DFT results

crystal; space group; case; functional; remark; result
ScPtGa; #194; -; r²SCAN+SOC; -; average volume per atom 17 Å3/atom
Sc2RuIr; #65; -; r²SCAN; -; density of states within about 0.4 eV of the Fermi energy 0.468 states/eV per atom
Ga6As5Sb; P3m1; -; PBEsol; -; bulk modulus 64 GPa
TaVGe; #74; -; r²SCAN; -; "crystal density 11.24 g/cm³; ⟨dNN⟩ 2.631 Å; unit-cell edge length a 4.942 Å; cell length b 5.167 Å; cell parameter along the c axis 7.044 Å; mean Ge-site bond distance (CN = 6) 2.534 Å"
VWRhPt; #47; under +4.5% shear between [100] and [001]; PET-OMat-S (machine-learned potential); -; lowest Γ-point phonon frequency excluding acoustic modes (imaginary reported as negative) 84.01 cm^-1
CaHfN2; #129; -; LDA; -; calculated minimum direct band gap 1.729 eV
Bi2ScInO; P4/mmm; -; MACE-MPA-0 (machine-learned potential); -; lowest Γ-point phonon frequency excluding acoustic modes (imaginary reported as negative) -76.17 cm^-1
ZrNb2Mo; #123; -; PBEsol; -; "lowest Γ-point phonon frequency excluding acoustic modes (imaginary reported as negative) 117.2 cm^-1; phonon resistivity ρph perpendicular to c at T = 300 K 19.78 μΩ cm; phonon contribution to the c-axis resistivity at 300 K 27.21 μΩ cm; EPC constant λ 0.746; conduction-electron mean free path at 300 K 3.432 nm"
Rb2KIrCl6; #87; -; PET-MAD-S 1.6 (machine-learned potential); doubtful: the cell is unstable against strain in DFT; "elastic tensor component C44 0.63 GPa; Poisson's ratio νH in the Hill approximation 0.393"
SrIr2As2; I4/mmm; -; SCAN; -; ΔHf -0.7 eV/atom
LaInGa; #156; -; BEEF-vdW; -; "density of states within about 0.2 eV of the Fermi energy 0.539 states/eV per atom; average electron speed at the Fermi level 4.393 10⁵ m/s"
Li3Au3H4F2; #8; -; r²SCAN; without LO-TO splitting; highest Γ-point phonon frequency 2209 cm^-1
Hf2ZrTaN4; #25; -; r²SCAN; -; "unit-cell edge length a 3.099 Å; cell length b 5.480 Å; cell parameter along the c axis 5.380 Å; crystal density 12.45 g/cm³; ⟨dNN⟩ 2.240 Å"
In3SiCN3; Pm; -; AM05; -; calculated minimum direct band gap 0.900 eV
SrTaO3; #74; -; r²SCAN+rVV10; -; average volume per atom 13 Å3/atom
Ca4BiTeSBr; #119; -; BEEF-vdW; doubtful; electron band mass 0.44 m_0